DFT results

At the r2SCAN+rVV10 level, Er7IrI12 in R-3 shows a minimum Er–Ir interatomic distance of 2.64 angstrom and a minimum Er–I interatomic distance of 3.00 angstrom.

At the r2SCAN+rVV10 level, Rb2HgTcCl6 in #12 shows a minimum Tc–Cl interatomic distance of 2.36 angstrom, a minimum Rb–Cl interatomic distance of 3.34 angstrom and a minimum Hg–Cl interatomic distance of 3.53 angstrom.

At the DFT-r2SCAN level, ZnPdF4 in C2/c shows a minimum Zn–F interatomic distance of 2.00 angstrom and a minimum Pd–F interatomic distance of 2.17 angstrom.

According to DFT-r2SCAN, Sr3Pt3Ga8 in #12 has a minimum Pt–Ga interatomic distance of 2.56 angstrom and a minimum Sr–Ga interatomic distance of 3.07 angstrom.